At the LAK on r2SCAN geometries level, Mg-doped Si3Ge (P-4m2, 2.08% of Si sites substituted, 7.5×10²⁰ cm⁻³) (long-range-ordered alloy, q = 0 dopant with periodic images, nearest neighbors 2 Si and 2 Ge, r2SCAN lattice of the undoped host, site point group mm2, no SOC) (remark: not checked against measurements; its carriers are neither clearly free nor bound; the valence band edge is ill-defined) shows a shift on doping of the fourth-lowest level into which the valence band edge splits (minority spin) of 0.453 eV and a spectral weight of the fourth-lowest level into which the valence band edge splits (minority spin) of 30 %.
At the DFT (r2SCAN) level, InGaZnO4 (R3m) with Ge on 25% of the Zn sites (3.1×10²¹ cm⁻³) (crystal with Ga and Zn in separate layers, periodic array of neutral dopants, at the undoped r2SCAN lattice, site symmetry m, no spin-orbit coupling) (remark: not checked against measurements; the host is distorted throughout the cell; the valence band edge is ill-defined) shows a shift on doping of the fourth-lowest level into which the valence band edge splits of 0.921 eV and a spectral weight of the fourth-lowest level into which the valence band edge splits of 9 %.
According to HSE06 on r2SCAN geometries, Zn2SnO4 (P4122) with Ce on 12.5% of the Zn sites (3.1×10²¹ cm⁻³) (periodic array of neutral dopants, site beside 4 O, at the undoped r2SCAN lattice, no spin-orbit coupling) (remark: not checked against measurements) has a shift on doping of the fourth-lowest level into which the valence band edge splits (minority spin) of 0.001 eV and a spectral weight of the fourth-lowest level into which the valence band edge splits (minority spin) of 40 %.